Simulation summary

1. HfIrCu [Cmcm], -2.25% biaxial strain in the (010) plane: rev-vdW-DF2 (remark: without LO-TO splitting) top optical phonon 256 cm⁻¹
2. TiGaSi [#63], -0.8% uniaxial strain along [010]: DFT (r2SCAN) density of states within about 0.2 eV of the Fermi level 0.479 states/eV per atom, energy relative to the unstrained cell 0.445 meV/atom, uniaxial stress, positive in tension -1.326 GPa